Simulation summary

With r2SCAN, we obtain for chalcopyrite In0.5Ga0.5As a hole Fröhlich coupling constant of 0.18 and a Fröhlich coupling constant αe of 0.052.